Within r2SCAN+rVV10, MnFeTe<sub>4</sub> (space group No. 12) is found to have a magnetisation of 0.25 T and a spin polarisation at Fermi level of 31 %.

Within r2SCAN+rVV10, Ag<sub>3</sub>Hg<sub>2</sub>Cl<sub>8</sub> (space group No. 12) is found to have a magnetisation of 0.016 T and a spin polarisation at Fermi level of -49 %.

Within r²SCAN, Zr<sub>2</sub>MnAg (space group No. 123) is found to have a magnetisation of 0.31 T and a spin polarisation at Fermi level of 23 %.

Tl<sub>2</sub>SrPaBr<sub>8</sub> (space group No. 10) was studied in r2SCAN+rVV10, where its magnetisation equals 0.025 T.

Within r²SCAN, MgPd14Cu (space group Amm2) is found to have a magnetisation of 0.19 T and a spin polarisation at Fermi level of -55 %.

Within r²SCAN, AgZnCr<sub>4</sub>Se<sub>8</sub> (space group No. 216) is found to have a magnetisation of 0.44 T and a spin polarisation at Fermi level of 62 %.

ScFe6Al6 (space group Immm) was studied in r²SCAN, where its magnetisation equals 0.76 T and its spin polarisation at Fermi level equals 1 %.

Sr<sub>2</sub>Ce<sub>2</sub>Ge<sub>2</sub>O (space group No. 139) was studied in r²SCAN, where its magnetisation equals 0.12 T and its spin polarisation at Fermi level equals 80 %.

Na2CeYF8 (space group I-4m2) was studied in r2SCAN+U, where its magnetisation equals 0.070 T.

Within r²SCAN, TiMo (space group No. 65) is found to have a magnetisation of 0.16 T and a spin polarisation at Fermi level of 15 %.

NaPbCu<sub>2</sub>Cl<sub>6</sub> (space group No. 1) was studied in r2SCAN+U+rVV10, where its magnetisation equals 0.052 T and its spin polarisation at Fermi level equals -100 %.

BaNi<sub>2</sub>Cu (space group No. 160) was studied in r²SCAN, where its magnetisation equals 0.084 T and its spin polarisation at Fermi level equals -22 %.